Computed values

Q: What does DFT-r2SCAN give for Mo<sub>2</sub>PdNiSi<sub>2</sub> (space group F-43m)?
A: The formation energy per atom is 0.11 eV atom⁻¹.